Compound & Symmetry & System & Method & Result \\
\hline
CsNaBiF6 & P-31c & - & r2SCAN & calculated band gap 0.63 eV \\
Ruddlesden–Popper SrDy2Al2O7 & - & - & r2SCAN & hole polaron mass 5.3 m_e \\
stannite Cu2ZnGeS4 & I-42m & Mn on Zn's site, in the growth that favours it most & r2SCAN with HSE06 band edges & formation energy with Fermi level in mid gap 0.00 eV \\
BaBi2O6 & P-31m & Bi antisite on the Ba site (Bi_Ba), at the chemical potentials of the host's decomposition phases & r2SCAN with HSE06 band edges & formation energy with Fermi level in mid gap 0.66 eV \\
C8H6O2N2S4 & P-1 & - & r2SCAN+rVV10 shifted to the HSE06 gap & direct absorption at 589 nm 19 per μm \\
HfCrAs & P-62m & - & r2SCAN + spin-orbit coupling & orbital moments (spins along c, Hf) -0.028 μB; orbital moments (spins along c, Cr) -0.008 μB; orbital moments (spins along a, Hf) -0.026 μB; orbital moments (spins along a, Cr) -0.004 μB \\
CuIn2S4 & I-4 & - & HSE06 & sizes of the largest moments within atomic spheres (Cu) 0.55 μB; sizes of the largest moments within atomic spheres (S) 0.11 μB \\
AgGeSiP3 & Cm & P antisite on the Ge site (P_Ge) & HSE06 & transition level above valence band (0/-1) 0.06 eV; transition level below conduction band (0/-1) 0.26 eV \\
Co4Ni7Pt & P-1 & - & r2SCAN + spin-orbit coupling & magnetic anisotropy constant 0.18 MJ/m³; magnetic anisotropy energy 0.014 meV per magnetic atom; magnetic anisotropy field 0.39 T; magnetic hardness parameter 0.41; bound on the energy product 236 kJ/m³ \\
rhombohedral Al6Ge5(10-11) on orthorhombic Si2N2O(100) & - & - & r2SCAN+rVV10 & work of separation 2.53 J/m²; interface dipole -0.34 eV \\
BaMgIrIn2 & P4/mmm & 193Ir Mössbauer spectrum & r2SCAN & quadrupole splitting (Ir) 0.84 mm/s; field gradient Vzz (Ir) 5.43 ×10²¹ V/m²; field gradient's asymmetry (Ir) 0.00 \\
CsHSeO4 & P21/c & free carriers (electrons) & r2SCAN + spin-orbit coupling & Seebeck coefficient at 600 K (doping 1e+21 per cm³) -35 μV/K \\
KVO2(SO4) & P212121 & - & r2SCAN & rms displacement at 298 K (S, a) 0.117 Å; rms displacement at 298 K (S, b) 0.107 Å; rms displacement at 298 K (S, c) 0.103 Å; rms displacement at 298 K (O, a) 0.140 Å; rms displacement at 298 K (O, b) 0.133 Å; rms displacement at 298 K (O, c) 0.133 Å \\
La5Ge6 & Cmmm & - & r2SCAN & volume 26.2 Å³/atom \\
V2MoPd9 & P4/mmm & - & r2SCAN + spin-orbit coupling & magnetic anisotropy constant 0.35 MJ/m³; magnetic anisotropy energy 0.13 meV per magnetic atom \\
Ra2YOsO6 & Fm-3m & 189Os Mössbauer spectrum & r2SCAN & quadrupole coupling (Os) 0.01 mm/s; field gradient Vzz (Os) 0.014 ×10²¹ V/m²; field gradient's asymmetry (Os) 0.00 \\